First-principles data

r²SCAN+U run on MgV4O8 [C2] finished: EFG Vzz (Mg) = 0.61 ×10²¹ V/m², asymmetry parameter of the electric field gradient at Mg = 0.29, abs(CQ) for Mg = 2.95 MHz, highest NQR transition frequency for Mg = 0.872 MHz
r²SCAN+rVV10 run on C16H15F6N2P [#2] finished: EFG Vzz (P) = -0.41 ×10²¹ V/m², asymmetry parameter of the electric field gradient at P = 0.41
DFT (r2SCAN) run on CuPtNi2 [#119] finished: EFG Vzz (Cu) = -0.49 ×10²¹ V/m², asymmetry parameter of the electric field gradient at Cu = 0.00, abs(CQ) for Cu = 2.60 MHz, highest NQR transition frequency for Cu = 1.30 MHz
r²SCAN+U run on CrFeCoO4 [#74] finished: EFG Vzz (Cr) = 1.15 ×10²¹ V/m², asymmetry parameter of the electric field gradient at Cr = 0.86, abs(CQ) for Cr = 4.17 MHz, highest NQR transition frequency for Cr = 2.33 MHz
DFT (r2SCAN) run on RhHf3C [#63] finished: EFG Vzz (Rh) = 9.07 ×10²¹ V/m², asymmetry parameter of the electric field gradient at Rh = 0.40, EFG Vzz (C) = 0.27 ×10²¹ V/m², asymmetry parameter of the electric field gradient at C = 0.68
r²SCAN+rVV10 run on C26H38N6Ni [C2/m] finished: EFG Vzz (Ni) = -2.44 ×10²¹ V/m², asymmetry parameter of the electric field gradient at Ni = 0.46, abs(CQ) for Ni = 9.57 MHz, highest NQR transition frequency for Ni = 4.95 MHz
DFT (r2SCAN) run on Zr2Ni2Ga [P4/mbm] finished: EFG Vzz (Zr) = 5.02 ×10²¹ V/m², asymmetry parameter of the electric field gradient at Zr = 0.83, abs(CQ) for Zr = 21.4 MHz, highest NQR transition frequency for Zr = 5.81 MHz, EFG Vzz (Ni) = 6.57 ×10²¹ V/m², asymmetry parameter of the electric field gradient at Ni = 0.18
DFT (r2SCAN) run on NiPd6Pt [P4/mmm] finished: EFG Vzz (Ni) = 3.05 ×10²¹ V/m², asymmetry parameter of the electric field gradient at Ni = 0.00, abs(CQ) for Ni = 11.9 MHz, highest NQR transition frequency for Ni = 5.97 MHz
r²SCAN+U run on MoGaSr4O8 [#65] finished: EFG Vzz (Ga) = -4.90 ×10²¹ V/m², asymmetry parameter of the electric field gradient at Ga = 0.03, abs(CQ) for Ga = 20.3 MHz, highest NQR transition frequency for Ga = 10.1 MHz, EFG Vzz (Mo) = 13.2 ×10²¹ V/m², asymmetry parameter of the electric field gradient at Mo = 0.63
r²SCAN+U+rVV10 run on Mn2TlRb2Cl7 [#139] finished: EFG Vzz (Rb) = -1.32 ×10²¹ V/m², asymmetry parameter of the electric field gradient at Rb = 0.00, abs(CQ) for Rb = 4.27 MHz, highest NQR transition frequency for Rb = 2.14 MHz, EFG Vzz (Tl) = 0.55 ×10²¹ V/m², asymmetry parameter of the electric field gradient at Tl = 0.00
DFT (r2SCAN) run on SnPd6Mo [#123] finished: EFG Vzz (Mo) = -1.25 ×10²¹ V/m², asymmetry parameter of the electric field gradient at Mo = 0.00, abs(CQ) for Mo = 0.666 MHz, highest NQR transition frequency for Mo = 0.200 MHz, EFG Vzz (Sn) = -0.81 ×10²¹ V/m², asymmetry parameter of the electric field gradient at Sn = 0.00
DFT (r2SCAN) run on SnAgTh [#194] finished: EFG Vzz (Th) = -11.3 ×10²¹ V/m², asymmetry parameter of the electric field gradient at Th = 0.00, abs(CQ) for Th = 851 MHz, highest NQR transition frequency for Th = 255 MHz, EFG Vzz (Ag) = 7.48 ×10²¹ V/m², asymmetry parameter of the electric field gradient at Ag = 0.00